* initially clean Ag(100) after adsorption of 0.8 Br atoms per nm², reaction 1/2 Br2(g) → Br(surface), surface unit cell of 1.33 nm²: rev-vdW-DF2//r2SCAN+rVV10 (remark: r2SCAN+rVV10 missed its lab check) average ΔE of reaction over the coverage range from zero to the present coverage -1.72 eV
* 2D MoS₂ (one monolayer thick) after uptake of 2.9 F atoms per nm², reaction HF(g) → F(surface) + 1/2 H2(g), surface unit cell of 1.40 nm²: rev-vdW-DF2//r2SCAN+rVV10 (remark: not checked against measurements; a rebuilt layer, which a real surface needn't reach; its electronic state is in doubt) average ΔE of reaction over the coverage range from zero to the present coverage 1.44 eV
* initially bare AlN(10-10), after adsorbing 4.3 F per nm², reaction HF(g) → F(surface) + 1/2 H2(g), 0.93 nm² cell: HSE06//r2SCAN+rVV10 (remark: not checked against measurements; a rebuilt layer, which a real surface needn't reach) average ΔE of reaction over the coverage range from zero to the present coverage -1.21 eV
* initially bare monoclinic HfO2(-111), after replacing 1.5 O per nm² by 2 F each, reaction O(surface) + F2(g) → 2 F(surface) + 1/2 O2(g), 1.31 nm² cell: RPBE//r2SCAN+rVV10 (remark: not checked against measurements) average ΔE of reaction over the coverage range from zero to the present coverage -4.90 eV
* initially bare Al(110), after adsorbing 4.4 Br per nm², reaction HBr(g) → Br(surface) + 1/2 H2(g), 0.90 nm² cell: r2SCAN+rVV10 (remark: this method missed its lab check) average ΔE of reaction over the coverage range from zero to the present coverage -1.66 eV
* O-adsorbed Ge(100) (θ = 9.4 O/nm², clean starting surface: p(2×2), buckled dimers), reaction 1/2 O2(g) → O(surface), surface unit cell of 1.28 nm²: HSE06//r2SCAN+rVV10 (remark: r2SCAN+rVV10 missed its lab check on metals; a rebuilt layer, which a real surface needn't reach) average ΔE of reaction over the coverage range from zero to the present coverage -2.63 eV, mean reaction energy between 6.2 nm⁻² and this coverage -2.71 eV
* initially clean Mo(100) after adsorption of 7.6 F atoms per nm², reaction HF(g) → F(surface) + 1/2 H2(g), surface unit cell of 0.79 nm²: rev-vdW-DF2//r2SCAN+rVV10 (remark: r2SCAN+rVV10 missed its lab check; r2SCAN+rVV10's magnetism here may be an artefact) average ΔE of reaction over the coverage range from zero to the present coverage -1.62 eV
* TiO₂(110) (rutile, initially clean) following 1:2 O-to-F exchange of 0.9 O/nm², reaction O(surface) + 2 HF(g) → 2 F(surface) + H2O(g), surface unit cell of 1.15 nm²: RPBE//r2SCAN+rVV10 (remark: not checked against measurements; a rebuilt layer, which a real surface needn't reach; sensitive to the slab's thickness) average ΔE of reaction over the coverage range from zero to the present coverage -1.51 eV
* rearranged form of bare β-Ga2O3(010), after replacing 7.3 O per nm² by S, reaction O(surface) + H2S(g) → S(surface) + H2O(g), surface unit cell of 1.37 nm²: rev-vdW-DF2//r2SCAN+rVV10 (remark: not checked against measurements; a rebuilt layer, which a real surface needn't reach) average ΔE of reaction over the coverage range from zero to the present coverage -0.79 eV, mean reaction energy between 5.1 nm⁻² and this coverage -0.40 eV
* rearranged form of bare C54-TiSi2(001), after adsorbing 0.6 Cl per nm², reaction HCl(g) → Cl(surface) + 1/2 H2(g), surface unit cell of 1.57 nm²: r2SCAN+rVV10 (remark: not checked against measurements; a rebuilt layer, which a real surface needn't reach) average ΔE of reaction over the coverage range from zero to the present coverage -1.96 eV
* initially clean Ru(10-10) after adsorption of 1.1 O atoms per nm², reaction 1/2 O2(g) → O(surface), surface unit cell of 0.92 nm²: RPBE//r2SCAN+rVV10 (remark: r2SCAN+rVV10 missed its lab check; its electronic state is in doubt; r2SCAN+rVV10's magnetism here may be an artefact) average ΔE of reaction over the coverage range from zero to the present coverage -2.38 eV
* initially bare cubic TaN(100), after adsorbing 1.3 Cl per nm², reaction 1/2 Cl2(g) → Cl(surface), 0.77 nm² cell: r2SCAN+rVV10 (remark: not checked against measurements; the starting surface has a lower form) average ΔE of reaction over the coverage range from zero to the present coverage -3.16 eV
* initially clean Ir(111) after adsorption of 7.9 S atoms per nm², reaction H2S(g) → S(surface) + H2(g), surface unit cell of 0.76 nm²: RPBE//r2SCAN+rVV10 (remark: r2SCAN+rVV10 missed its lab check) average ΔE of reaction over the coverage range from zero to the present coverage -1.05 eV
* NH₂/NH₃-terminated GaN(0001) (3:1, one ligand on every top Ga) after NH₂-to-F exchange at 1.0 sites/nm², reaction NH2(surface) + HF(g) → F(surface) + NH3(g), surface unit cell of 1.05 nm²: RPBE//r2SCAN+rVV10 (remark: not checked against measurements; the polar slab has an unscreened field) average ΔE of reaction over the coverage range from zero to the present coverage -1.54 eV
* initially clean Cu(111) after adsorption of 13.7 S atoms per nm², reaction S(g) → S(surface), surface unit cell of 0.66 nm²: RPBE//r2SCAN+rVV10 (remark: r2SCAN+rVV10 missed its lab check; a rebuilt layer, which a real surface needn't reach) average ΔE of reaction over the coverage range from zero to the present coverage -3.36 eV
* initially bare NiAl(110), after adsorbing 8.7 F per nm², reaction 1/2 F2(g) → F(surface), 0.92 nm² cell: r2SCAN+rVV10 (remark: this method missed its lab check; a rebuilt layer, which a real surface needn't reach) average ΔE of reaction over the coverage range from zero to the present coverage -4.36 eV, mean reaction energy between 4.3 nm⁻² and this coverage -4.58 eV